r2SCAN with half a core hole run on In-Ga-O in the amorphous phase (In:Ga at. ratio 2:1), O atom (neighbours Ga at 1.88 Å (which has 5 O), Ga at 1.91 Å (5 O), In at 2.20 Å (6 O), In at 2.46 Å (6 O)), no defects, quench #7, broadening = 1 eV, energy calibrated to expt. ZnO peak (remark: not checked against measurements; a learned potential made the glass) finished: peak cross-section of the O K-edge absorption (1st of 3 peaks) = 1.10 Mb, peak cross-section of the O K-edge absorption (2nd of 3 peaks) = 0.84 Mb, peak cross-section of the O K-edge absorption (3rd of 3 peaks) = 0.80 Mb